First-principles data

Compound  Symmetry  Method  Mean atoms-in-molecules (AIM) charge on Sc [e]  Mean atoms-in-molecules (AIM) charge on Cr [e]  Mean atoms-in-molecules (AIM) charge on Ga [e]  Mean atoms-in-molecules (AIM) charge on C [e]
monoclinic Sc₂Cr₄Ga₃C₃  C2/c, no. 15  r2SCAN  1.62  0.96  -0.68  -1.67